First-principles data

Task: estimate the GGA-PBE result for Mg2BeZnTe4 (R3m, rhombohedral).
Answer: formation energy per atom -0.59 eV atom⁻¹